| formula | space group | case | theory | ΔEf [eV] |
|---|---|---|---|---|
| Zr3TiC2Sn2 | P3m1 | neutral antisite Sn on the Ti sublattice, relative to the pure elements, supercell of 32 atoms | r²SCAN | 4.29 |